Calculated properties

- fcc Ag (110)/hexagonal MnBi (10-11) interface, fit 3: r2SCAN+rVV10 work of separation W_sep 1.86 J/m^2, d_min (film–substrate) 2.65 Å, contact potential difference (CPD) 0.635 eV
- Fd-3m YPt2(110) on Fm-3m Li3Sb(110), fit 2: r2SCAN+rVV10 (remark: this method failed a lab check: work of separation) work of separation W_sep 1.92 J/m^2
- tetragonal Cu2HgGeS4 (001)/tetragonal Cu2CdGeSe4 (001) interface: r2SCAN+rVV10 work of separation W_sep 0.931 J/m^2, d_min (film–substrate) 2.29 Å, interface dipole barrier -0.0153 eV
- junction between InxGa1−xAs (x = 0.8125) and In0.125Al0.875As0.625Sb0.375, (001) orientation, at the in-plane lattice constant of InP: HSE06+SOC conduction-band edge of In0.125Al0.875As0.625Sb0.375 above that of In0.8125Ga0.1875As 1.06 eV, valence-band edge of In0.8125Ga0.1875As above that of In0.125Al0.875As0.625Sb0.375 0.106 eV, calculated band gap of In0.8125Ga0.1875As 0.421 eV, calculated band gap of In0.125Al0.875As0.625Sb0.375 1.59 eV
- Fe4HfSb4Ti3 (P-43m): DFT (r2SCAN) mass per unit volume 7.80 g/cm3, decomposition energy ΔEd (compound minus competing phases) 39 meV per atom, cohesive energy of the solid 4.45 eV per atom, DOS(EF) 0.38 per eV per atom
- monoclinic La2Si2O7 (011) covered by orthorhombic BaSiN2 (010): r2SCAN+rVV10 with HSE06 band edges valence-band edge of BaSiN2 above that of La2Si2O7 2.42 eV, conduction-band edge of BaSiN2 above that of La2Si2O7 -0.390 eV
- trigonal GeO2 (10-10)/orthorhombic MgB7 (011) interface: r2SCAN+rVV10 work of separation W_sep 2.85 J/m^2, d_min (film–substrate) 1.46 Å, interface dipole barrier -0.0677 eV
- InAs0.9375Sb0.0625/In0.5Al0.5As0.875Sb0.125 on InAs(001): HSE06+SOC conduction-band edge of In0.5Al0.5As0.875Sb0.125 above that of InAs0.9375Sb0.0625 0.597 eV, valence-band edge of InAs0.9375Sb0.0625 above that of In0.5Al0.5As0.875Sb0.125 0.104 eV, calculated band gap of InAs0.9375Sb0.0625 0.212 eV, calculated band gap of In0.5Al0.5As0.875Sb0.125 0.913 eV
- trigonal TiTe2 (0001)/trigonal MgO2H2 (0001) interface: r2SCAN+rVV10 d_min (film–substrate) 2.79 Å, interface dipole barrier 0.282 eV
- BiGaGe6O16 (Pmmn): DFT (r2SCAN) formation energy from the elements -1.68 eV per atom
- BiMgZnInO6 (R3): hybrid DFT (HSE06) calculated smallest direct gap 2.30 eV, calculated energy gap including spin-orbit interaction 2.18 eV
- NiSi/InGaP2 (110) interface: r2SCAN with HSE06 band edges (remark: this method failed a lab check: a barrier's change between two contacts on one III–V crystal; this method failed a lab check: a barrier's change between two nitrides or other such compounds on Si or Ge) Schottky barrier height for electrons 0.748 eV, Schottky barrier height for holes 0.985 eV
- bcc W (110)/orthorhombic Pd3B (001) interface: r2SCAN+rVV10 work of separation W_sep 4.37 J/m^2, d_min (film–substrate) 2.17 Å, contact potential difference (CPD) 0.0205 eV
- P63/mmc PtSb(10-10) on Fm-3m NaH(100), fit 2: r2SCAN+rVV10 (remark: this method failed a lab check: work of separation) work of separation W_sep 0.309 J/m^2
- orthorhombic Sc2Se3 (001) covered by orthorhombic CaTiO3 (001): r2SCAN+rVV10 with HSE06 band edges valence-band edge of CaTiO3 above that of Sc2Se3 -2.08 eV, conduction-band edge of CaTiO3 above that of Sc2Se3 0.596 eV
- orthorhombic PbZrO3 (001) covered by rock-salt MgO (100): r2SCAN+rVV10 with HSE06 band edges valence-band edge of MgO above that of PbZrO3 -0.520 eV, conduction-band edge of MgO above that of PbZrO3 2.64 eV
- GaLuRu2 (331) (Fm-3m): DFT (r2SCAN) electron work function 3.58 eV
- trigonal PtSe2 (0001)/trigonal MgCl2 (0001) interface: r2SCAN+rVV10 (remark: this method failed a lab check: work of separation) work of separation W_sep 0.245 J/m^2
- monoclinic ZrTe3 (101) contact on monoclinic HfO2 (111), fit 2: r2SCAN+rVV10 with HSE06 band edges (remark: this method failed a lab check: a barrier's change between two metals on one substrate) Schottky barrier height for electrons 2.11 eV, Schottky barrier height for holes 3.56 eV
- cubic YP (100) contact on rock-salt LiI (100): r2SCAN+rVV10 with HSE06 band edges (remark: this method failed a lab check: a barrier's change between two metals on one substrate) Schottky barrier height for electrons 2.81 eV, Schottky barrier height for holes 2.15 eV
- cubic YN (100)/monoclinic HfO2 (10-1) interface: r2SCAN+rVV10 work of separation W_sep 1.74 J/m^2, d_min (film–substrate) 2.13 Å, interface dipole barrier -1.35 eV
- Ge/Si0.71875Ge0.28125 on Si(001): HSE06+SOC conduction-band edge of Si0.71875Ge0.28125 above that of Ge -0.306 eV, valence-band edge of Ge above that of Si0.71875Ge0.28125 0.766 eV, calculated band gap of Ge 0.455 eV, calculated band gap of Si0.71875Ge0.28125 0.915 eV
- WC on ZnS(110): DFT (r2SCAN) interfacial energy γ 2.23 J/m^2
- Fm-3m Pt(100) on Fm-3m SrS(100): r2SCAN+rVV10 (remark: this method failed a lab check: work of separation) work of separation W_sep 1.73 J/m^2